crystal, space group, theory, field gradient Vzz (Ta) [×10²¹ V/m²], field gradient's asymmetry (Ta), quadrupole coupling size (Ta) [MHz], highest NQR line (Ta) [MHz], field gradient Vzz (Cr) [×10²¹ V/m²], field gradient's asymmetry (Cr)
FeCrTa2, "Cmcm, No. 63", DFT (r2SCAN), 3.89, 0.93, 298, 57.8, 4.12, 0.45